Simulation summary

| Compound | Theory | Remark | Result |
|---|---|---|---|
| Sn adatom on single-layer 1T-PtS2 | r2SCAN+rVV10 | may depend on the cell and k-mesh | d_min(adatom–S) at the saddle point of the lowest-energy hopping path 2.63 angstrom; Δz from the clean surface's topmost atom, at the saddle point of the hop with the lowest activation energy 1.84 angstrom; Bader charge in the transition state (TS) of the easiest hop 0.90 e; adatom spin moment magnitude (Hirshfeld) at the lowest-barrier hopping saddle point 0.25 μ_B |
| a single Al adatom on monolayer 1T-ZrS2 | r2SCAN+rVV10 | may depend on the cell and k-mesh | d_min(adatom–S) at the saddle point of the lowest-energy hopping path 2.52 angstrom; Δz from the clean surface's topmost atom, at the saddle point of the hop with the lowest activation energy 1.73 angstrom; Bader charge in the transition state (TS) of the easiest hop 0.97 e; adatom spin moment magnitude (Hirshfeld) at the lowest-barrier hopping saddle point 0.00 μ_B |
| lone Pt adatom on biaxially stretched single-layer MoS2 (3% tensile strain) | r2SCAN+rVV10 | - | nearest-neighbor S distance at the lowest-energy site 2.29 angstrom; adatom height at the lowest-energy site, relative to the outermost atom of the clean surface 1.17 angstrom; Bader charge at the most stable site 0.09 e; adatom local spin magnetic moment, magnitude, by Hirshfeld analysis at the energetically most favorable site 0.00 μ_B |
| lone Au adatom on biaxially stretched single-layer WS2 (3% tensile strain) | r2SCAN+rVV10 | - | nearest-neighbor S distance at the lowest-energy site 2.32 angstrom; adatom height at the lowest-energy site, relative to the outermost atom of the clean surface 2.28 angstrom; Bader charge at the most stable site -0.08 e; adatom local spin magnetic moment, magnitude, by Hirshfeld analysis at the energetically most favorable site 0.67 μ_B |